## antifluorite Mg₂Sn (Fm3̄m), (111) surface plane, 7.8 Å film
PBEsol+D3(BJ) results
remark: doubtful: it includes the strain energy of another functional's geometry
surface energy per unit area: 0.74 J m-2

## SrTiO₃ (P4mm)
PBE0 results
calculated largest E_g near the Fermi energy: 4.154 eV
calculated gap between the highest occupied and lowest unoccupied levels: 4.154 eV
experimental value: SrTiO3 (perovskite): band gap = 3.2 eV (approximate value)